Calculated properties

Crystal  System  Method  Remark  Result
amorphous In-Zn oxide (In:Zn = 1:3)  O atom (bonded to 1 In and 3 Zn; 2.93 Å from the defect) at an O vacancy holding two H (charge +2; as one H on metal and a hydroxyl; the missing O was bonded to 3 In and 1 Zn; nearest metals Zn at 2.1 Å, In at 2.1 Å, In at 2.2 Å, In at 2.7 Å and Zn at 2.8 Å)  r²SCAN  such values missed their lab check; a learned potential made the glass  nuclear quadrupole coupling constant C_Q of ¹⁷O 3.19 MHz; EFG tensor asymmetry 0.58
InGaZnO<sub>4</sub> (amorphous)  Ga atom (neighbours O at 1.81, 1.85 and 1.88 Å; H at 1.60 Å; nearest metal Ga at 2.90 Å; 1.6 Å from the defect) at an O vacancy holding one H (charge +1; as H on metal; the missing O was bonded to 1 In, 2 Ga and 1 Zn; nearest metals Ga at 1.8 Å, Zn at 2.1 Å, In at 2.3 Å, Ga at 2.3 Å and Ga at 3.4 Å)  HSE06 on r²SCAN geometries  such values missed their lab check; a learned potential made the glass  ⁷¹Ga quadrupolar coupling constant C_Q 8.5 MHz; EFG tensor asymmetry 0.50
Al<sub>0.67</sub>Sc<sub>0.33</sub>N in the flat-layer P6_3/mmc-type hexagonal structure (planarity imposed), 16.7% of cation sites occupied by B  Al<sub>24</sub>Sc<sub>16</sub>B<sub>8</sub>N<sub>48</sub> SQS supercell, one configuration, coherent with wurtzite (0001) at -2% biaxial strain  r²SCAN+rVV10  -  effective coordination number of N 2.5; mean bond distance of N to its bonded neighbours 1.718 Å
wurtzite Ga<sub>0.565</sub>Sc<sub>0.435</sub>N, 180° domain wall, (10-10) wall plane  zigzag-type IDB*, one random solid-solution snapshot, N = 216 sites  r²SCAN+rVV10  -  single-domain lattice constant a 3.347 Å; unit-cell parameter c in the single-domain state 5.145 Å